Formula, Symmetry, Functional, Remark, Result, measured
zinc selenide (110) [F-43m]/silicon nitride (10-10) [P31c] stack, -, r²SCAN+rVV10 with HSE06 band edges, -, valence-band edge of ZnSe above that of Si3N4 1.77 eV; conduction-band edge of ZnSe above that of Si3N4 -2.03 eV, -
tin(101) [I41/amd] on top of yttrium fluorosulfide (0001) [P63/mmc], -, r²SCAN+rVV10, -, shortest interatomic distance across the interface 2.62 Å; interface dipole -0.296 eV, -
lanthanum(0001) [P63/mmc] on top of SrZn2As2(0001) [P-3m1], -, r²SCAN+rVV10, -, shortest interatomic distance across the interface 2.89 Å; interface dipole -0.727 eV, -
MoN(10-13) slab, "P63/mmc, hexagonal", r2SCAN meta-GGA, -, vacuum work function 3.9 eV, MoN (phase not stated): work function 5.33 eV (capacitor top electrode material)
TiW(100) [Fd-3m] [bcc (100)] on top of Zr3AlN(010) [Cmcm], -, r²SCAN+rVV10, -, W_sep 3.55 J m-2; shortest interatomic distance across the interface 2.58 Å; contact potential V_c -0.177 eV, -
tantalum nitride (100) [Fm-3m] on top of sodium selenide (110) [Fm-3m], -, r²SCAN+rVV10, this method failed a lab check: work of separation, W_sep 0.744 J m-2, -
platinum(II) sulfide (101) [P42/mmc]/cadmium sulfide (110) [F-43m] stack, -, r²SCAN+rVV10 with HSE06 band edges, -, valence-band edge of PtS above that of CdS 1.05 eV; conduction-band edge of PtS above that of CdS 0.505 eV, -
sodium telluride (111) [Fm-3m]/germanium dioxide (101) [P42/mnm] stack, -, r²SCAN+rVV10 with HSE06 band edges, -, valence-band edge of Na2Te above that of GeO2 2.23 eV; conduction-band edge of Na2Te above that of GeO2 1.20 eV, -
perovskite SrHfS3, -, HSE06 hybrid DFT, -, theoretical band gap E_g 2.3 eV, -
barium telluride (100) [Fm-3m] with a TiRu(100) [Pm-3m] overlayer, -, r²SCAN+rVV10 with HSE06 band edges, this method failed a lab check: a barrier's change between two metals on one substrate, n-type barrier height 0.554 eV; p-type barrier height 1.49 eV, -
"gold(I) iodide (001) [P42/ncm] on top of barium zincate (10-12) [P3121], fit 2", -, r²SCAN+rVV10, -, W_sep 0.325 J m-2; shortest interatomic distance across the interface 2.54 Å; interface dipole 0.870 eV, -
P63mc ZnS(0001)A on P-3m1 Er2O2Se(0001), -, r²SCAN+rVV10, -, shortest interatomic distance across the interface 2.06 Å, -
Fm-3m Rh(100) on P2/c YTaO4(001), -, r²SCAN+rVV10, -, shortest interatomic distance across the interface 2.04 Å; interface dipole 0.525 eV, -
Mn5Ni8Sn3, "R-3m, rhombohedral", r2SCAN meta-GGA, -, ρ 8.55 g/cm3; ΔE vs. competing phases 22 meV per atom; cohesive energy (E_coh) 4.19 eV per atom; total DOS at the Fermi energy 0.56 per eV per atom, -
bismuth in contact with indium arsenide (100), -, r²SCAN with HSE06 band edges, this method failed a lab check: a barrier's change between two contacts on one III–V crystal; this method failed a lab check: a barrier's change between two nitrides or other such compounds on Si or Ge, n-type barrier height -0.193 eV; p-type barrier height 0.442 eV, -
gallium(II) sulfide/MoSi2N4 vdW heterojunction, -, r²SCAN+rVV10 with HSE06 band edges, this method failed a lab check: barrier for holes, valence-band edge of MoSi2N4 above that of GaS 0.838 eV, -
CaPtO3(110) [Cmcm]/barium stannate (110) [Pm-3m] stack, -, r²SCAN+rVV10 with HSE06 band edges, -, valence-band edge of CaPtO3 above that of BaSnO3 1.18 eV; conduction-band edge of CaPtO3 above that of BaSnO3 1.70 eV, -
Cd4Te3Se, Pmm2, "HSE06 with spin-orbit coupling where it matters, at 300 K", -, density of states effective mass for electrons m_de with the HSE06 hybrid functional 0.10 m_0, -
barium metasilicate (001) [P212121]/molybdenum disulfide (0001) [P63/mmc] stack, -, r²SCAN+rVV10 with HSE06 band edges, -, valence-band edge of BaSiO3 above that of MoS2 -1.20 eV; conduction-band edge of BaSiO3 above that of MoS2 3.81 eV, -
gold(100) [Fm-3m] on top of ScPtSb(100) [F-43m], -, r²SCAN+rVV10, -, shortest interatomic distance across the interface 2.72 Å; interface dipole 1.15 eV, -
CH/arsenene vdW heterojunction, -, r²SCAN+rVV10, -, interlayer binding energy 12.1 meV/Å²; interlayer distance d 2.93 Å; interface dipole -0.114 eV, -
TiW(110) [Fd-3m] [bcc (110)] on top of hafnium silicate (101) [I41/amd], -, r²SCAN+rVV10, this method failed a lab check: work of separation, W_sep 1.93 J m-2, -
zinc monoantimonide (010) [Pbca]/iridium triarsenide (110) [Im-3] stack, -, r²SCAN+rVV10 with HSE06 band edges, -, valence-band edge of ZnSb above that of IrAs3 -0.604 eV; conduction-band edge of ZnSb above that of IrAs3 -0.668 eV, -
interface between GaPt and zirconia, -, r2SCAN meta-GGA, a learned potential made the glass; this method failed a lab check: effective work function on HfO₂, eWF 4.23 eV, -